Computed values

C2 P1 Sb1 Zr4 (#187)
functional: DFT-PBEsol
phonon-limited resistivity at 300 K: 72.7 μΩ cm

Ge1 O4 Zr1 (#65), -0.75% biaxial strain in the (010) plane
functional: DFT (r2SCAN)
energy relative to the unstrained cell: 2.981 meV/atom
mean in-plane stress, positive in tension: -5.311 GPa

WMoSSe3 (P3m1)
functional: DFT (LDA)
remark: doubtful: it includes the strain energy of another functional's geometry
formation energy: -0.72 eV/atom

Ga1 Pt1 V2 (#123)
functional: DFT (r2SCAN)
resistivity from phonons at 300 K (in the basal plane): 23.20 μΩ cm
resistivity from phonons at 300 K (along c): 49.50 μΩ cm
electron-phonon coupling constant λ: 0.760
electrons' mean free path at 300 K: 3.155 nm